Ag3VSe2S2 (Cmm2), (201) surface, ending in Se over Se and 3 Ag
functional: r²SCAN+rVV10
work function: 5.5 eV